Simulation summary

compound & theory & remark & zero-frequency dielectric constant \\
\hline
amorphous Si65Al35 oxynitride with 22% N & r2SCAN & a learned potential made the glass & 6.469 \\
amorphous (Al$_{2}$O$_{3}$)$_{0.6}$(B$_{2}$O$_{3}$)$_{0.139}$(SiO$_{2}$)$_{0.261}$ & r2SCAN & a learned potential made the glass & 6.751 \\
amorphous Ti79Pb21 oxide & r2SCAN & a learned potential made the glass & 30.368 \\
amorphous (Al$_{2}$O$_{3}$)$_{0.351}$(SiO$_{2}$)$_{0.5}$(ZrO$_{2}$)$_{0.149}$ & r2SCAN & a learned potential made the glass & 8.234 \\
amorphous (SiO$_{2}$)$_{0.83}$(Al$_{2}$O$_{3}$)$_{0.135}$(B$_{2}$O$_{3}$)$_{0.035}$ & r2SCAN & a learned potential made the glass & 4.445 \\
amorphous (ZrO$_{2}$)$_{0.684}$(La$_{2}$O$_{3}$)$_{0.316}$ & r2SCAN & a learned potential made the glass & 24.500 \\
amorphous Si$_{0.77}$Zr$_{0.12}$Ba$_{0.11}$O$_{0.811}$N$_{0.719}$ & r2SCAN & a learned potential made the glass & 9.311 \\
amorphous La54Ti46 oxide & r2SCAN & a learned potential made the glass & 24.000 \\
amorphous (SnO$_{2}$)$_{0.5}$(ZnO)$_{0.233}$(Ga$_{2}$O$_{3}$)$_{0.111}$(ZrO$_{2}$)$_{0.156}$ & r2SCAN & a learned potential made the glass & 15.222 \\
amorphous (TiO$_{2}$)$_{0.75}$(Ta$_{2}$O$_{5}$)$_{0.219}$(Al$_{2}$O$_{3}$)$_{0.031}$ & r2SCAN & a learned potential made the glass & 23.304 \\
amorphous Al79La14B7 oxynitride with 10% N & r2SCAN & a learned potential made the glass & 10.933 \\
amorphous (In$_{2}$O$_{3}$)$_{0.673}$(Ga$_{2}$O$_{3}$)$_{0.097}$(SiO$_{2}$)$_{0.124}$(ZnO)$_{0.106}$ & r2SCAN & a learned potential made the glass & 14.582 \\
amorphous (SnO$_{2}$)$_{0.598}$(MgO)$_{0.315}$(In$_{2}$O$_{3}$)$_{0.087}$ & r2SCAN & a learned potential made the glass & 13.420 \\
amorphous Sb31As26Se32Te11 & r2SCAN & a learned potential made the glass & 27.945 \\
amorphous Si$_{71}$H$_{29}$ (at.%, 2.056 g/cm3) & r2SCAN & a learned potential made the glass & 11.501 \\
amorphous Si$_{0.59}$B$_{0.25}$Ba$_{0.16}$O$_{0.605}$N$_{0.74}$ & r2SCAN & a learned potential made the glass & 7.656 \\